ZrSc₆Y (space group P6̄m2, #187) was studied in r2SCAN, where its intraband plasma frequency equals 2.39 eV, its root-mean-square Fermi velocity equals 2.28 ×10⁵ m/s, its λ × ρ0 equals 21.1 ×10⁻¹⁶ Ω m², its ħω_p,min equals 1.66 eV, its maximum plasma energy ħω_p equals 3.41 eV and its electrical resistivity times electron mean free path (ρ·λ) for transport along the best axis equals 11.2 ×10⁻¹⁶ Ω m².
Within r2SCAN, Pd₆GeSi₂ (space group P6̄2m, #189) is found to have an intraband plasma frequency of 4.66 eV, a root-mean-square Fermi velocity of 7.91 ×10⁵ m/s, a λ × ρ0 of 18.3 ×10⁻¹⁶ Ω m², a ħω_p,min of 4.30 eV, a maximum plasma energy ħω_p of 5.29 eV and an electrical resistivity times electron mean free path (ρ·λ) for transport along the best axis of 13.9 ×10⁻¹⁶ Ω m².
Al₅Co₆Cr (space group Cmmm, #65) was studied in r2SCAN, where its intraband plasma frequency equals 2.79 eV, its root-mean-square Fermi velocity equals 2.55 ×10⁵ m/s, its λ × ρ0 equals 18.5 ×10⁻¹⁶ Ω m², its ħω_p,min equals 2.07 eV, its maximum plasma energy ħω_p equals 3.37 eV and its electrical resistivity times electron mean free path (ρ·λ) for transport along the best axis equals 13.5 ×10⁻¹⁶ Ω m².
Within r2SCAN, Ag₄SbS₅ (space group I4/m, #87) is found to have an intraband plasma frequency of 3.39 eV, a root-mean-square Fermi velocity of 4.25 ×10⁵ m/s, a λ × ρ0 of 19.7 ×10⁻¹⁶ Ω m², a ħω_p,min of 2.35 eV, a maximum plasma energy ħω_p of 4.84 eV and an electrical resistivity times electron mean free path (ρ·λ) for transport along the best axis of 10.6 ×10⁻¹⁶ Ω m².
Within r2SCAN, Y₂PS (space group P4/mmm, #123) is found to have an intraband plasma frequency of 5.00 eV, a root-mean-square Fermi velocity of 8.54 ×10⁵ m/s, a λ × ρ0 of 17.2 ×10⁻¹⁶ Ω m², a ħω_p,min of 4.92 eV, a maximum plasma energy ħω_p of 5.16 eV and an electrical resistivity times electron mean free path (ρ·λ) for transport along the best axis of 16.8 ×10⁻¹⁶ Ω m².
Within r2SCAN, GaPt₄Mg₅ (space group P4/mmm, #123) is found to have an intraband plasma frequency of 6.39 eV, a root-mean-square Fermi velocity of 8.84 ×10⁵ m/s, a λ × ρ0 of 11.3 ×10⁻¹⁶ Ω m², a ħω_p,min of 6.21 eV, a maximum plasma energy ħω_p of 6.47 eV and an electrical resistivity times electron mean free path (ρ·λ) for transport along the best axis of 10.4 ×10⁻¹⁶ Ω m².
Within r2SCAN, La2NiGa2 (space group C2/m) is found to have an intraband plasma frequency of 2.72 eV, a root-mean-square Fermi velocity of 2.97 ×10⁵ m/s, a λ × ρ0 of 21.6 ×10⁻¹⁶ Ω m², a ħω_p,min of 1.75 eV, a maximum plasma energy ħω_p of 3.71 eV and an electrical resistivity times electron mean free path (ρ·λ) for transport along the best axis of 12.9 ×10⁻¹⁶ Ω m².
Within r2SCAN, Sc2Rh5ZnB2 (space group P4/mbm) is found to have an intraband plasma frequency of 3.10 eV, a root-mean-square Fermi velocity of 3.28 ×10⁵ m/s, a λ × ρ0 of 18.3 ×10⁻¹⁶ Ω m², a ħω_p,min of 2.72 eV, a maximum plasma energy ħω_p of 3.74 eV and an electrical resistivity times electron mean free path (ρ·λ) for transport along the best axis of 11.9 ×10⁻¹⁶ Ω m².
Within r2SCAN, NiDyP (space group P6₃/mmc, #194) is found to have an intraband plasma frequency of 3.57 eV, a root-mean-square Fermi velocity of 4.15 ×10⁵ m/s, a λ × ρ0 of 17.0 ×10⁻¹⁶ Ω m², a ħω_p,min of 3.05 eV, a maximum plasma energy ħω_p of 3.80 eV and an electrical resistivity times electron mean free path (ρ·λ) for transport along the best axis of 16.1 ×10⁻¹⁶ Ω m².
Hf₂ScBa₃O₉ (space group P3̄m1, #164) was studied in r2SCAN, where its intraband plasma frequency equals 1.43 eV, its root-mean-square Fermi velocity equals 1.78 ×10⁵ m/s, its λ × ρ0 equals 45.2 ×10⁻¹⁶ Ω m², its ħω_p,min equals 1.24 eV, its maximum plasma energy ħω_p equals 1.51 eV and its electrical resistivity times electron mean free path (ρ·λ) for transport along the best axis equals 40.8 ×10⁻¹⁶ Ω m².
Within r2SCAN, Al₄Au₃Ac₂Ge (space group P4̄m2, #115) is found to have an intraband plasma frequency of 4.30 eV, a root-mean-square Fermi velocity of 6.50 ×10⁵ m/s, a λ × ρ0 of 18.0 ×10⁻¹⁶ Ω m², a ħω_p,min of 3.06 eV, a maximum plasma energy ħω_p of 4.80 eV and an electrical resistivity times electron mean free path (ρ·λ) for transport along the best axis of 14.6 ×10⁻¹⁶ Ω m².
Pt₅PdMg₄ (space group Pmmm, #47) was studied in r2SCAN, where its intraband plasma frequency equals 5.53 eV, its root-mean-square Fermi velocity equals 6.91 ×10⁵ m/s, its λ × ρ0 equals 11.9 ×10⁻¹⁶ Ω m², its ħω_p,min equals 4.19 eV, its maximum plasma energy ħω_p equals 6.76 eV and its electrical resistivity times electron mean free path (ρ·λ) for transport along the best axis equals 7.74 ×10⁻¹⁶ Ω m².
BiAu₃La (space group Cmcm, #63) was studied in r2SCAN, where its intraband plasma frequency equals 4.56 eV, its root-mean-square Fermi velocity equals 6.40 ×10⁵ m/s, its λ × ρ0 equals 16.5 ×10⁻¹⁶ Ω m², its ħω_p,min equals 2.62 eV, its maximum plasma energy ħω_p equals 5.29 eV and its electrical resistivity times electron mean free path (ρ·λ) for transport along the best axis equals 11.8 ×10⁻¹⁶ Ω m².
Within r2SCAN+rVV10, Mg₂LaSb₂ (space group P3̄m1, #164) is found to have an intraband plasma frequency of 3.29 eV, a root-mean-square Fermi velocity of 5.58 ×10⁵ m/s, a λ × ρ0 of 26.0 ×10⁻¹⁶ Ω m², a ħω_p,min of 1.04 eV, a maximum plasma energy ħω_p of 3.96 eV and an electrical resistivity times electron mean free path (ρ·λ) for transport along the best axis of 17.9 ×10⁻¹⁶ Ω m².
GaIr₄Ti₅ (space group P4/mmm, #123) was studied in r2SCAN, where its intraband plasma frequency equals 4.86 eV, its root-mean-square Fermi velocity equals 3.70 ×10⁵ m/s, its λ × ρ0 equals 8.39 ×10⁻¹⁶ Ω m², its ħω_p,min equals 3.01 eV, its maximum plasma energy ħω_p equals 5.55 eV and its electrical resistivity times electron mean free path (ρ·λ) for transport along the best axis equals 6.52 ×10⁻¹⁶ Ω m².
GaCuIr (space group P6̄m2, #187) was studied in r2SCAN, where its intraband plasma frequency equals 6.04 eV, its root-mean-square Fermi velocity equals 7.76 ×10⁵ m/s, its λ × ρ0 equals 10.8 ×10⁻¹⁶ Ω m², its ħω_p,min equals 5.25 eV, its maximum plasma energy ħω_p equals 6.40 eV and its electrical resistivity times electron mean free path (ρ·λ) for transport along the best axis equals 10.3 ×10⁻¹⁶ Ω m².
Within r2SCAN, AlW₃V₂ (space group C2/m, #12) is found to have an intraband plasma frequency of 2.64 eV, a root-mean-square Fermi velocity of 2.36 ×10⁵ m/s, a λ × ρ0 of 18.3 ×10⁻¹⁶ Ω m², a ħω_p,min of 2.29 eV, a maximum plasma energy ħω_p of 2.99 eV and an electrical resistivity times electron mean free path (ρ·λ) for transport along the best axis of 15.5 ×10⁻¹⁶ Ω m².
Ba8IrPt3 (space group R-3m) was studied in r2SCAN+rVV10, where its intraband plasma frequency equals 2.57 eV, its root-mean-square Fermi velocity equals 4.89 ×10⁵ m/s, its λ × ρ0 equals 37.5 ×10⁻¹⁶ Ω m², its ħω_p,min equals 2.39 eV, its maximum plasma energy ħω_p equals 2.65 eV and its electrical resistivity times electron mean free path (ρ·λ) for transport along the best axis equals 35.8 ×10⁻¹⁶ Ω m².
Within r2SCAN, Zr₂CaF₁₁ (space group Ibam, #72) is found to have an intraband plasma frequency of 0.50 eV, a root-mean-square Fermi velocity of 0.42 ×10⁵ m/s, a λ × ρ0 of 92.6 ×10⁻¹⁶ Ω m², a ħω_p,min of 0.44 eV, a maximum plasma energy ħω_p of 0.52 eV and an electrical resistivity times electron mean free path (ρ·λ) for transport along the best axis of 74.7 ×10⁻¹⁶ Ω m².
Within r2SCAN, Ga₂CuSeS₃ (space group P1, #1) is found to have an intraband plasma frequency of 1.50 eV, a root-mean-square Fermi velocity of 1.96 ×10⁵ m/s, a λ × ρ0 of 48.6 ×10⁻¹⁶ Ω m², a ħω_p,min of 1.42 eV, a maximum plasma energy ħω_p of 1.57 eV and an electrical resistivity times electron mean free path (ρ·λ) for transport along the best axis of 44.9 ×10⁻¹⁶ Ω m².
NiEuH₃ (space group Pm3̄m, #221) was studied in r2SCAN, where its intraband plasma frequency equals 4.19 eV, its root-mean-square Fermi velocity equals 4.21 ×10⁵ m/s, its λ × ρ0 equals 13.9 ×10⁻¹⁶ Ω m² and its current spin polarisation P equals -42 %.
Sc2VAl3 (space group R-3m) was studied in r2SCAN, where its intraband plasma frequency equals 2.63 eV, its root-mean-square Fermi velocity equals 3.01 ×10⁵ m/s, its λ × ρ0 equals 22.7 ×10⁻¹⁶ Ω m², its ħω_p,min equals 1.22 eV, its maximum plasma energy ħω_p equals 3.10 eV and its electrical resistivity times electron mean free path (ρ·λ) for transport along the best axis equals 16.5 ×10⁻¹⁶ Ω m².
Within r2SCAN+rVV10, Bi₂Pd₂K (space group C2/m, #12) is found to have an intraband plasma frequency of 3.91 eV, a root-mean-square Fermi velocity of 5.64 ×10⁵ m/s, a λ × ρ0 of 18.8 ×10⁻¹⁶ Ω m², a ħω_p,min of 3.19 eV, a maximum plasma energy ħω_p of 4.62 eV and an electrical resistivity times electron mean free path (ρ·λ) for transport along the best axis of 13.6 ×10⁻¹⁶ Ω m².
Zn₂Pt₂Sr (space group P4/nmm, #129) was studied in r2SCAN, where its intraband plasma frequency equals 4.03 eV, its root-mean-square Fermi velocity equals 6.18 ×10⁵ m/s, its λ × ρ0 equals 21.1 ×10⁻¹⁶ Ω m², its ħω_p,min equals 2.98 eV, its maximum plasma energy ħω_p equals 4.46 eV and its electrical resistivity times electron mean free path (ρ·λ) for transport along the best axis equals 17.2 ×10⁻¹⁶ Ω m².